compound, space group, case, theory, remark, result
ScAlCl6, #146, "free-standing 2D crystal, 1 layer", r²SCAN+D3(BJ), -, theoretical minimum direct energy gap 4.381 eV
La3CoAl3Sn2, P31m, "neutral Co-on-La antisite, 27-atom cell", HSE06 hybrid DFT, -, average DOS within approximately ±0.4 eV of the Fermi level 0.336 states/eV per atom; spin polarization near the Fermi level 14.25 %; total magnetization of the cell 6.26 μ_B; maximum site-projected spin moment 1.927 μ_B
Be2HgZn3S6, #5, "(100) slab, 11.1 Å film", sX-LDA, -, electron affinity 3.8 eV
IrIn2, #140, "(101) slab, 4.3 Å film", DFT (PBEsol), -, average DOS within approximately ±0.2 eV of the Fermi level 0.495 states/eV per atom
TaMnIrRh, #119, "neutral Rh_Ir, 32-atom cell", DFT (PBEsol), -, average outward displacement of the defect's nearest neighbors 0.000 Å; maximum host-atom displacement 0.013 Å
BaAs2Te2Se6, P-1, "(110) surface, 8.6 Å film", r2SCAN meta-GGA, -, electron affinity 3.8 eV
La3BiSe2, #164, "I_Se, 1 in 8", DFT (PBEsol), -, substitution energy E_sub 1.5 eV
TiTaN, #156, -, DFT (PBEsol), -, ΔE_f -1.3 eV atom⁻¹
Bi, #194, "(10-10) slab, 9.3 Å film", HSE06 hybrid DFT, doubtful, average DOS within approximately ±0.2 eV of the Fermi level 0.194 states/eV per atom
RhPt2Ga2, P-3m1, -, PET-OMat-S (machine-learned potential), -, VRH shear modulus G 53.97 GPa; isotropic Young's modulus in the Voigt–Reuss–Hill (VRH) scheme 145.9 GPa; elastic stiffness constant C11 242.5 GPa; elastic stiffness constant C12 124.8 GPa; elastic stiffness constant C13 124.6 GPa; elastic stiffness constant C33 239.1 GPa
Cd3ZnTe4, #121, -, DFT (PBEsol), -, VRH shear modulus G 16.51 GPa; isotropic Young's modulus in the Voigt–Reuss–Hill (VRH) scheme 44.06 GPa; elastic stiffness constant C11 57.95 GPa; elastic stiffness constant C12 37.45 GPa; elastic stiffness constant C13 37.45 GPa; elastic stiffness constant C33 57.70 GPa
FeCu4S4, #121, "Co_Fe, 1 in 4", r2SCAN meta-GGA, -, substitution energy E_sub 0.7 eV